Simulation summary

When CuAu₄Sn (C2/m) is calculated with r2SCAN, the electronic DOS in a window of about ±0.4 eV centered on the Fermi energy is 0.298 states/eV per atom, the isotropic shear modulus μ (Hill approximation) is 19.66 GPa, the Hill-averaged Young's modulus is 55.86 GPa, the Poisson's ratio (Voigt–Reuss–Hill average) is 0.420, the polycrystalline longitudinal sound velocity is 3.069 km/s and the polycrystalline transverse sound velocity is 1.138 km/s.
We ran BEEF-vdW on Ca₃Ag₂Zn (P2/m) and found that its electronic DOS in a window of about ±0.4 eV centered on the Fermi energy is 0.716 states/eV per atom.
We ran PBEsol on Zn₂Sn₂AsBiSb₂ (C2) and found that its electronic DOS in a window of about ±0.4 eV centered on the Fermi energy is 0.080 states/eV per atom, its highest zone-center phonon frequency of the computed cell is 230.7 cm-1 and its enthalpy of mixing ΔH_mix from the C2 end members Zn₂Sn₂AsSb₃ and Zn₂Sn₂AsBi₃ is -1.740 meV atom⁻¹.
We ran optB88-vdW on Y₄Hf₃ZrPb₄ (C2/m) (on the lattice of Y4Hf3ZrSb4) and found that its electronic DOS in a window of about ±0.4 eV centered on the Fermi energy is 1.087 states/eV per atom.
When dizirconium silicide (I4/mcm) is calculated with HSE06, the electronic DOS in a window of about ±0.4 eV centered on the Fermi energy is 0.354 states/eV per atom.
When Zr4Ta4Se3S (I4mm) is calculated with optB88-vdW, the electronic DOS in a window of about ±0.4 eV centered on the Fermi energy is 0.540 states/eV per atom.
When CrRh₂Sn (I4/mmm) (+2% uniaxial strain along [110]) is calculated with PBEsol, the electronic DOS in a window of about ±0.4 eV centered on the Fermi energy is 0.598 states/eV per atom, the highest zone-center phonon frequency of the computed cell is 248.2 cm-1, the highest spin moment of any atom is 2.763 Bohr magnetons, the strain-induced change in total energy is 4.505 meV atom⁻¹ and the σ (uniaxial, tension positive) is 4.478 GPa.
We ran optB88-vdW on TiCo3 (R-3m) and found that its electronic DOS in a window of about ±0.4 eV centered on the Fermi energy is 1.299 states/eV per atom, its spin polarization near EF is -44.59 % and its highest spin moment of any atom is 0.977 Bohr magnetons.